DFT results

## NbS8Ta3 in Imm2, no. 44
PBE+D3(BJ) results
remark: doubtful
DOS near EF (about ±0.4 eV): 0.625 states/eV per atom

## HfNbO8Zr2 in Pmm2, no. 25, +1.5% [100] uniaxial strain
SCAN results
remark: doubtful
DOS near EF (about ±0.4 eV): 0.254 states/eV per atom

## WRuIr2O8 in Cmmm, -3% biaxial strain in the (100) plane, other dimensions held
PBE results
DOS near EF (about ±0.4 eV): 0.379 states/eV per atom
strain energy: 46.63 meV atom⁻¹
average in-plane stress (tensile positive): -23.59 GPa

## fcc nickel, non-spin-polarized
PBE results
remark: doubtful
DOS near EF (about ±0.4 eV): 2.179 states/eV per atom

## Sc2CuGa8 in P4/mmm
PBE results
DOS near EF (about ±0.4 eV): 0.390 states/eV per atom

## Fe2MnNi9 in P4/mmm, no. 123, biaxially strained by -0.5% in the (001) plane
WC results
DOS near EF (about ±0.4 eV): 0.789 states/eV per atom
near-EF spin polarization: -34.80 %
maximum local spin moment: 3.271 Bohr magnetons

## B2NP in P3m1, no. 156
PBE results
DOS near EF (about ±0.4 eV): 0.233 states/eV per atom

## SnGeGaSb3Se8 in Pm
PBE+D3(BJ) results
DOS near EF (about ±0.4 eV): 0.282 states/eV per atom

## Ge2PbSi in P1, no. 1, P1 chemical order, 58% hetero-pairs
PBEsol results
DOS near EF (about ±0.4 eV): 0.134 states/eV per atom

## V2Nb3Ta2C7 in R3m, -1% uniaxial strain along [0001]
r2SCAN results
DOS near EF (about ±0.4 eV): 0.403 states/eV per atom
strain energy: 1.364 meV atom⁻¹
uniaxial stress σ (positive in tension): -4.282 GPa

## AlCHfV in P-6m2, no. 187, P3m1 chemical order, 0% hetero-pairs
optB88-vdW results
DOS near EF (about ±0.4 eV): 0.500 states/eV per atom

## Mn2Se4Zn in Fd-3m, no. 227, +0.5% [001] uniaxial strain
PBE results
DOS near EF (about ±0.4 eV): 0.523 states/eV per atom
near-EF spin polarization: 28.30 %
maximum local spin moment: 3.619 Bohr magnetons

## CoFe9Pd2 in P4/mmm, no. 123, biaxially strained by +1.5% in the (001) plane
LDA results
DOS near EF (about ±0.4 eV): 1.035 states/eV per atom
near-EF spin polarization: -33.93 %
maximum local spin moment: 2.716 Bohr magnetons

## MoNb2ReS8 in Pmm2, no. 25, +1.6% [100] uniaxial strain
GFN1-xTB (tight binding) results
DOS near EF (about ±0.4 eV): 0.368 states/eV per atom
strain energy: 1.660 meV atom⁻¹
uniaxial stress σ (positive in tension): 1.886 GPa

## Ti2Mo5CrN8 in P3m1, +3% biaxial strain in the (0001) plane
PBE results
DOS near EF (about ±0.4 eV): 0.583 states/eV per atom
strain energy: 30.77 meV atom⁻¹
average in-plane stress (tensile positive): 16.12 GPa

## C5HfNNb3Ti2 in Cm, no. 8, under +4.5% shear between [001] and [010]
r2SCAN results
DOS near EF (about ±0.4 eV): 0.284 states/eV per atom
strain energy: 15.36 meV atom⁻¹
shear stress: 9.976 GPa